Computed values

* (101) face of alpha-cristobalite SiO2 carrying 4.9 hydroxyls per square nanometre as single silanols, O atom (in C9H17N2O3Zr; bonded to 2 O) of the adsorbed product of the step O-Zr(C5H5)(NMe2)2* + O3 → O-Zr(C5H5)(NMe2)(NMeCH2-OOOH)* (earlier: ZrCp(NMe2)3 binds at O-H and loses NMe2 as HNMe2), adsorbed at a surface density of 0.61 × 10¹⁴ per cm²: r2SCAN+rVV10 (remark: the product may have lower forms) O-O bond length (min) 1.41 Å, longest O–O bond 1.47 Å, height z (z = 0 at the top heavy atom of the adsorbate-free surface) 2.5 Å
* adsorbate-free Al(111), O atom (bonded to 2 O, and to Al of the surface) of intact adsorbed O3, adsorbed at a surface density of 0.91 × 10¹⁴ per cm²: r2SCAN+rVV10 (remark: at best metastable, as a reacted form is lower) O-O bond length (min) 1.46 Å, longest O–O bond 1.47 Å, O(adsorbate)-Al(surface) bond distance 2.04 Å, height z (z = 0 at the top heavy atom of the adsorbate-free surface) 1.8 Å